a-Al2O3 (7.2 F/nm²), surface Al atom (bonded to 2 F and O, and to C of the adsorbate; level with the adsorbate-free surface's top heavy atom) beside reacted InMe3 (split into C2H6In (on F) and CH3 (on Al)), coverage 0.90 per nm²
functional: r2SCAN+rVV10
remark: one small patch, and a learned potential made the glass; the surface is metastable, as it has a lower form; other products may be lower
shortest Al-F bond distance: 1.73 Å
length of the longest aluminum–fluorine bond: 1.79 Å
bond distance R(Al–O): 1.75 Å
length of the Al-C bond to the adsorbed species: 1.94 Å